Simulation summary

r2SCAN predicts that Li3CuMn2Te4 [P-42m, #111] has a maximum atomic magnetic moment μ_max of 4.27 μB, a magnetization of 0.00 T and an energy by which FM order is favored over the best competing order of -89 meV per magnetic atom.
r2SCAN+U predicts that CaNi(SeO3)2 [P21/m, #11] has a maximum atomic magnetic moment μ_max of 1.72 μB, a magnetization of 0.00 T and an energy by which FM order is favored over the best competing order of -5 meV per magnetic atom.